With DFT (PBEsol), we obtain for Ba2Pt3 (Cmce) a lowest zone-centre optic mode frequency (negative when imaginary) of 48.72 cm-1.
With DFT (PBEsol), we obtain for neutral Hf on the Ni site (Hf_Ni) in Ni4PtHf (F-43m) (24-atom supercell, referenced to the pure elements) a defect formation enthalpy ΔH_f of 0.36 eV.
With DFT (PBEsol), we obtain for Se substituting for Br (Se_Br) in NiCs2BrCl5 (I4mm) (sublattice concentration 1/4) (remark: doubtful) a ΔE_sub of 1.80 eV.
With SCAN+rVV10, we obtain for Cd2HgZnTe4 (R3m) a calculated widest DOS gap near the Fermi level E_F of 0.286 eV and a calculated HOMO-LUMO energy gap ΔE_HL of 0.286 eV.
Calculations on N substituting for C (N_C) (site 4 of 5) in WNbSi3C5 (P3m1) (sublattice concentration 1/20) with r2SCAN+SOC yield a DOS within ~0.4 eV of E_F of 0.298 states/eV per atom.
With DFT (PBEsol), we obtain for Ga substituting for Al (Ga_Al) in AlCoU (P-62m) (sublattice concentration 1/9) a lattice parameter a of 6.437 Å, a unit cell dimension c of 3.982 Å, a ⟨d_NN⟩ (dopant site, 12-fold coordination) of 2.801 Å and a ΔV_atom/V_atom of -0.159 %.
Calculations on the (110) surface of Cu9Ag (P4/mmm) (t_film = 5.5 Å) with DFT-LDA (remark: doubtful) yield a DOS within ~0.2 eV of E_F of 0.304 states/eV per atom.
Calculations on PbTe3 (P4/nmm) with DFT (PBEsol) yield a DOS within ~0.4 eV of E_F of 0.491 states/eV per atom.
Calculations on AlSc2Y (P4/mmm) with vdW-DF-cx yield a DOS within ~0.4 eV of E_F of 1.234 states/eV per atom.
Calculations on Al substituting for Zn (Al_Zn) (site 2 of 2) in ZnBeTe2 (Cm) (sublattice concentration 1/8) with SevenNet-0+D3(BJ) (machine-learned potential) yield a ΔE_sub of -0.13 eV.
With DFT (r2SCAN), we obtain for Bi substituting for Se (Bi_Se) (site 2 of 3) in ordered BaSe1.5S0.5 (P1) (sublattice concentration 1/18) (remark: doubtful: the cells may differ in a second way, such as a distortion that only some of them made, so their differences needn't come from the stated change) a ΔE_sub of 1.66 eV.
With hybrid DFT (HSE06), we obtain for Ge5Sb3 (Pm-3m) a K_0 of 69 GPa.
With hybrid DFT (HSE06), we obtain for Heusler SnNi2U a calculated E_g of 0.00 eV.
With vdW-DF3-opt2, we obtain for a neutral H interstitial in MgZnGa6 (P4/mmm) (32-atom cell) a DOS within ~0.4 eV of E_F of 0.355 states/eV per atom.
Calculations on a neutral C vacancy (site 2 of 2) in Zr4AlC3 (P63/mmc) (48-atom cell, from the pure elements) with DFT (PBEsol) yield a defect formation enthalpy ΔH_f of 2.43 eV.
With DFT-LDA, we obtain for the (100) surface of SnTe5 (P2/m) (5.5 Å film) an IP of 5.78 eV.
With rVV10, we obtain for In substituting for vanadium (In_V) (site 2 of 2) in SnV2TaS8 (P2/m) (sublattice concentration 1/4) a ΔE_sub of 1.59 eV.
With hybrid DFT (HSE06), we obtain for neutral S on the Pt site (S_Pt) in PtS2 (Fd-3m) (S-rich case, periodic cell with 24 atoms) a defect formation enthalpy ΔH_f of 2.20 eV.
Calculations on FeCrSr4O6 (C2/m) with TM (remark: not the ground state; doubtful: it includes the strain energy of another functional's geometry) yield an E_mix (ref. Sr2FeO3 and Sr2CrO3, both Immm) of -10.36 meV/atom.
With DFT (r2SCAN), we obtain for the (11-20) surface of GaNaSi (P63/mmc) (t_film = 8.2 Å) a conduction band minimum below the vacuum level of 3.64 eV.
Calculations on a neutral interstitial H atom (H_i) in Pd3YSe4 (Pm-3n) (32-atom simulation cell) with hybrid DFT (HSE06) yield a calculated HOMO-LUMO energy gap ΔE_HL of 0.000 eV.
Calculations on RhIr4La2Ge3 (P-4m2) with rev-vdW-DF2 yield a DOS within ~0.4 eV of E_F of 0.591 states/eV per atom.
Calculations on Pt substituting for Ni (Pt_Ni) in Al4NiRu3 (I4/mmm) (sublattice concentration 1/4) with DFT (PBEsol) yield a DOS within ~0.4 eV of E_F of 0.456 states/eV per atom.
Calculations on Pb substituting for Sc (site 4 of 4) in YSc4AlN6 (Pm) (1 in 16) with MACE-MPA-0 (machine-learned potential) yield a ΔE_sub of 6.25 eV.